{"formula": "first intermediate of Si-Ge bond rupture by H2O in Si(GeH3)(OH)2-GeH3 (cluster representation of SiGe) in aqueous solution", "case": "6 further explicit waters, in pure water, associative path; at this point: adduct", "xc": "B3LYP-D4/C-PCM", "Si-Ge distance (bond to the leaving group) [Å]": 2.483}
{"formula": "TS2 for aqueous Si–Ge hydrolysis of Si(OH)2F-GeH3 (SiGe cluster model) by H2O", "case": "3 further explicit waters, in pure water, associative path; at this point: Si-Ge breaks", "xc": "B3LYP-D4/C-PCM", "Si-Ge distance (bond to the leaving group) [Å]": 3.162, "magnitude of the imaginary frequency [cm-1]": 74}
{"formula": "transition state in the aqueous oxidation of the Si-Ge bond of SiH2-Ge on an edge of a ten-atom cage cut from silicon and capped with H, as on a (100) face, with Si elsewhere (a cluster model of SiGe) by peracetic acid", "case": "3 further explicit waters, etchant at 1 mol/L, one-step oxidation; at this point: Ge-O forms, Si-O forms, Si-Ge breaks, O-O breaks and H transfer", "xc": "B3LYP-D4/C-PCM", "remark": "a structure keeps a stray imaginary mode", "Si-Ge distance (bond to the leaving group) [Å]": 2.521, "magnitude of the imaginary frequency [cm-1]": 490, "Si-O distance (forming bond) [Å]": 1.822, "angle between the forming bond and the bond to the leaving group [degrees]": 71}
{"formula": "third transition structure of aqueous OH⁻ cleaving the Si-Ge bond of SiH(GeH3)(OH)-GeH3 (SiGe cluster model) with N(CH3)4⁺ present", "case": "3 further explicit waters, etchant at 1 mol/L, its parts already together, associative path; at this point: H transfer", "xc": "B3LYP-D4/C-PCM", "Si-Ge distance (bond to the leaving group) [Å]": 4.133, "magnitude of the imaginary frequency [cm-1]": 1419}